{"formula": "Hf3Cu4Si4", "sg": "Immm", "case": "r²SCAN geometry, a < b < c setting", "xc": "r2SCAN", "average carrier speed at the Fermi level [×10⁵ m/s]": 4.83}
{"formula": "rutile TiO2 with 2 Sc for Ti and 1 O vacancy in 8 formula units", "case": "lowest arrangement found, (101) film clamped to the lattice of SnO2, space group P1, the ideal rutile cell's axes", "xc": "PBEsol on r2SCAN+rVV10 geometries", "remark": "this method missed its lab check", "optical relative permittivity parallel to a": 5.62, "clamped-ion permittivity along the b axis": 5.65, "high-frequency dielectric constant along c": 6.40}
{"formula": "one Zr atom on free-standing monolayer 1H-TaS2 with two S vacancies, one in each face and as close as they can be", "xc": "rev-vdW-DF2", "remark": "not checked against measurements", "through-sheet diffusion barrier from where the atom lands [eV]": 2.58}
{"formula": "gas-phase dissociative electron attachment e⁻ + Mg(OEt) → Mg + OEt⁻", "xc": "B2GP-PLYP-D3(BJ)//ωB97X-D3(BJ)", "remark": "not checked against measurements", "thermochemical threshold at 0 K [eV]": 0.94}